1. TiSi on Si(110), with segregated Be: r2SCAN interface energy 1.34 J/m²
2. AlN(0001) covered by ScPd: r2SCAN interface energy 1.68 J/m²
3. AlAs(110) covered by Pd2Si: r2SCAN interface energy 1.04 J/m²
4. ZnO(000-1) covered by ZrRu2: r2SCAN interface energy -2.33 J/m²
5. α-Ga2O3(0001) covered by Hf5Sn3: r2SCAN interface energy -4.18 J/m²
6. β-Ga2O3(100) covered by ScSb: r2SCAN interface energy -2.43 J/m²
7. diamond(110) covered by V3Sb: r2SCAN interface energy 3.02 J/m²
8. Sc on InAlP2(110): r2SCAN interface energy -3.76 J/m²
9. TiTe on ZnO(0001): r2SCAN interface energy -4.21 J/m²
10. 4H-SiC(000-1) covered by ScGa: r2SCAN interface energy 1.33 J/m²
11. V3Rh on c-BN(110): r2SCAN interface energy 3.57 J/m²
12. Ge(100) covered by Y5Si3: r2SCAN interface energy -0.56 J/m²
13. AlN(000-1) covered by Hf5Si3: r2SCAN interface energy 2.08 J/m²
14. GaSb(110) covered by TiAl: r2SCAN interface energy 0.69 J/m²
15. YCu2 on AlGaN2(000-1): r2SCAN interface energy 0.32 J/m²
16. Lu3Si5 on InAlAs2(001): r2SCAN interface energy 0.07 J/m²